DFT results

| crystal | system | functional | remark | isotropic ¹⁷⁷Hf hyperfine coupling a [MHz] | axial ¹⁷⁷Hf hyperfine coupling b (A∥ = a + 2b) [MHz] |
|---|---|---|---|---|---|
| monoclinic HfO2 | S_O, charge -1, spin 1/2, on the O site with 3 Hf at a mean 2.08 Å, about C1 symmetry, nucleus: Hf with 7 O at 2.05 to 2.24 Å, 3.31 Å from the atom with the most spin | DD-PBE0 on HSE06 geometries | hardly checked against measurements for such a metal; the orbital term is left out, and may be large; the isotropic part lacks core polarization | 9.37 | -0.62 |